Compound; Symmetry; System; Theory; Remark; CBM effective mass [m₀]; experiment
HfTi3O8; No. 8; -; DFT (PBE); -; 0.74; -
Hf2SnSiO8; Pmmm; -; DFT (PBEsol); -; 0.43; -
MoSeTe; No. 187; -; DFT (PBEsol); -; 0.71; -
Li2ScInI6; No. 225; -; DFT (PBE); doubtful; 0.89; -
SrCaTi2O6; No. 121; under biaxial strain of -2.4% in the (001) plane; BLYP; doubtful; 0.90; -
Mg3Zn3W2N8; No. 6; -; DFT (PBE); -; 0.98; -
GeZr2O6; No. 164; at the lattice parameters of HfZr2O6; DFT (PBE); doubtful; 1.14; -
Cd5HgSTe5; No. 8; -; GLLB-SC; -; 0.08; -
sodium lutetium sulfide (NaLuS2); No. 166; -; r2SCAN meta-GGA; -; 0.50; -
MgTaNbO6; No. 113; under biaxial strain of +1.5% in the (100) plane; r2SCAN meta-GGA; doubtful: the k-points may have missed a band edge, or a crossing of bands; 1.83; -
MgZnSc4O8; No. 216; at the lattice parameters of MgZnIn4O8; mBJ; -; 1.29; -
3C-germanium carbide; -; under biaxial strain of +1% in the (001) plane; DFT (PBEsol); -; 0.32; -
yttrium niobate (YNbO4); No. 65; under 1.5 GPa; DFT (PBEsol); -; 0.83; -
Mo4SSe7; P3m1; +1.6% biaxial strain in the (0001) plane, other dimensions held; GFN1-xTB (tight binding); doubtful: it relaxed to a cell whose proportions differ from the given one's by over 8%; 0.88; -
Y6InGaN8; No. 12; -; DFT-LDA; doubtful; 0.32; -
RbPbI2Br; No. 47; under 6 GPa; PBEsol+D3(BJ); -; 0.22; -
LiIn5Te8; No. 5; -; DFT (PBEsol); -; 0.09; -
Si2CN4; No. 41; under biaxial strain of -2% in the (001) plane; DFT (PBE); -; 0.91; -
TiSn2S6; -; freestanding sheet; DFT (PBE); -; 0.82; -
AlB3N4; R3m; at 3 GPa; LAK; -; 0.48; -
La2ScTaO7; No. 65; -; RPBE; -; 2.07; -
MgAl4HfN6; No. 8; -; DFT (PBEsol); -; 0.99; -
willemite-II silicon nitride; -; +1.5% axial strain in the [001] direction; GFN1-xTB (tight binding); -; 0.76; Si3N4 (amorphous): electron mass 0.5 m_e (film, approximate value)
YAl3O6; C2/m; -3.6% biaxial strain in the (001) plane; vdW-DF-cx; -; 0.47; -
Mg2HfZrO6; No. 123; -; DFT (PBEsol); -; 0.24; -
scandium oxide (Sc2O3); No. 12; -2.4% axial strain in the [001] direction; DFT (PBEsol); -; 2.89; -
NaInSnO4; Pmc21; -; DFT (PBEsol); -; 0.23; -
TiZrO4; No. 65; at the lattice parameters of HfZrO4; DFT (PBEsol); doubtful; 1.06; -
NaLaAlTaO6; No. 216; -; DFT (PBEsol); doubtful; 1.03; -
ScInN2; Cm; -; DFT (PBE); -; 0.26; -
LuScSi2O7; No. 5; -; vdW-DF-cx; -; 2.09; -
AuGaF4; No. 65; at the lattice parameters of AuScF4; r²SCAN+D3(BJ)-ATM; -; 0.59; -